Computed values

Ag4PdCuSn2 [Pm, monoclinic], +1.5% biaxial strain in the (001) plane, other dimensions held by DFT-PBEsol => average DOS within approximately ±0.2 eV of the Fermi level 0.307 states/eV per atom, strain energy Es 5.806 meV per atom, average in-plane stress (tensile positive) 3.489 GPa
Zn2TeS [P-4m2] by PET-OMAD-S (machine-learned potential) => cell volume per atom 23.4 Å³/atom
AuAlSSe [Pmm2, orthorhombic] by PBE+D3(BJ) => ρ_calc 6.731 g cm⁻³, mean NN distance 2.513 angstrom, unit-cell edge length a 3.909 angstrom, length of lattice vector b 4.014 angstrom, unit-cell edge length c 5.267 angstrom, ⟨d⟩ from the Al site to its 8 NNs 2.673 angstrom
HfZrN2 [P-6m2, hexagonal], +1.5% biaxial strain in the (0001) plane by DFT-PBEsol => average DOS within approximately ±0.4 eV of the Fermi level 0.249 states/eV per atom
InVC2 [P3m1], +2% uniaxial strain along [0001], other dimensions held by DFT-PBE => strain energy Es 3.211 meV per atom, stress along the uniaxial loading direction (positive for tension) 3.580 GPa
WMoO2S2 [P-6m2], at 2 GPa by rSCAN => average DOS within approximately ±0.2 eV of the Fermi level 0.113 states/eV per atom
BaCaTi2O6 [Fm-3m, cubic], +1.5% biaxial strain in the (111) plane by DFT-r2SCAN => cell volume per atom 12.4 Å³/atom
Sc2MoN2O2 [P-6m2, hexagonal], at 2.5 GPa by DFT-PBE (remark: doubtful) => electron spin polarization in an energy window around EF -5.83 %
SrMnAs2O7 [P-1, triclinic] by PBE+U => magnetic moment per atom 0.00 μB per atom
pyrite-type HAlO2, +0.8% uniaxial strain along [001] by DFT-PBEsol => conduction-band effective mass 0.36 m₀
Ru2CuNi [Pmmm], +1.5% biaxial strain in the (001) plane by PET-OMat-S (machine-learned potential) => cell volume per atom 12.8 Å³/atom
TaNbO5 [C2/m, monoclinic], -2.4% uniaxial strain along [010] by HSE06@PBE => theoretical band gap 4.06 eV
Sc3InGaN5 [I4mm, tetragonal], -1% uniaxial strain along [001] by DFT-PBEsol => cell volume per atom 11.1 Å³/atom
AgSbSe2 [P4/mmm, tetragonal], +1.5% uniaxial strain along [110] by PET-OMat-S (machine-learned potential) => cell volume per atom 24.2 Å³/atom
ZrGeO4 [P-4m2, tetragonal], at 6 GPa by GLLB-SC => conduction-band effective mass 0.34 m₀
Mg3PdAu8 [P-4m2] by SevenNet-l3i5 (machine-learned potential) => ΔHf -0.25 eV/atom